Simulation summary

Calculations on CaAgGa (Pnma) with DFT (r2SCAN) yield an absorption cross section per unit volume of a small sphere in water from 400 to 700 nm of 22 μm²/μm³ and an absorption cross section per unit volume of a small sphere in water from 700 to 1350 nm of 6.1 μm²/μm³.